Computed values

The (001) face of RaSc2F8 (C2/m) was studied in r²SCAN, where its surface energy equals 0.35 J/m2.